1. NaAg7Ga8O16 [C2/m, monoclinic]: r2SCANh formation enthalpy -1.5 eV/atom
2. ThSc2Co [Cmcm, orthorhombic]: r2SCAN+rVV10 computed VBM–CBM gap 0.0 eV
3. Cu2InAlTe4 [I-4], Mn on Cu's site: r2SCAN+rVV10, against HSE06's band edges donor CTL below the CB minimum 0.16 eV, deepest defect transition level, from the nearer of the VBM and CBM 0.16 eV, defect luminescence band maximum 1.31 eV, classical carrier capture barrier ΔEb 5.24 eV
4. Li2CN2 [I4/mmm]: r2SCAN+rVV10 calculated density 1.56 g cm⁻³, energy relative to competing phases -354 meV atom⁻¹, cohesive energy per atom 4.89 eV/atom; vs measured: density = 1.51 g/cm³ (tetragonal)
5. SrCrZr7O16 [P1]: r2SCAN0 computed VBM–CBM gap 5.3 eV
6. YFeB4 [Pbam, orthorhombic]: DFT (r2SCAN) compression modulus 195 GPa
7. BaPd3Sb (121) surface [Imma, orthorhombic]: r2SCAN+rVV10 work function 3.9 eV
8. orthorhombic Ru2Ge3, F_{i} defect: DFT (r2SCAN) (remark: with the framework broken) F binding energy (one added atom) -0.23 eV
9. Pd6Au3Te [P2_1/m, monoclinic]: DFT (r2SCAN) rigidity modulus 35 GPa, Young's modulus 99 GPa
10. defect chalcopyrite HgGa2S4 (102) surface [I-4, tetragonal]: band alignment in G0W0 (on r2SCAN's bands) (remark: from the mean of two faces 0.3 eV apart) ionization energy (G0W0) 7.63 eV, EA (G0W0) 4.60 eV
11. KBePO4 [Pna2_1, orthorhombic]: DD-r2SCANH computed VBM–CBM gap 9.8 eV
12. U8NbSb8Te7 [I4mm, tetragonal]: r2SCAN+rVV10 (remark: the magnetic order is undecided) maximum atomic magnetic moment μ_max 2.77 μB, magnetisation μ0M 0.35 T, magnitude of the spin polarization at the Fermi level 58 %, energy by which FM order is favored over the best competing order -3 meV per magnetic atom
13. ordered Ba1.875Ca0.125Ti3O8 [Cm, monoclinic]: DFT (r2SCAN) formation enthalpy -3.3 eV/atom
14. LaSc4Au5 [P4/mmm, tetragonal]: r2SCAN+rVV10 calculated density 10.66 g cm⁻³, energy relative to competing phases 15 meV atom⁻¹, cohesive energy per atom 4.85 eV/atom, DOS(EF) 0.59 per eV per atom
15. GeSiSe3 [C2/m]: the study of doping limits (r2SCAN+rVV10, against HSE06's band edges) depth of the n-type pinning level below the bottom of the conduction band 0.55 eV
16. SrPt2Zn9 (110) surface [I4_1/amd, tetragonal]: the study of adsorption in HSE06 (starting from r2SCAN's structures) ΔE_ads(OH) at the HSE06 level -1.06 eV, ΔE_Cl* (HSE06) -1.84 eV, atomic chlorine adsorption energy minus OH adsorption energy with the HSE06 hybrid functional -0.776 eV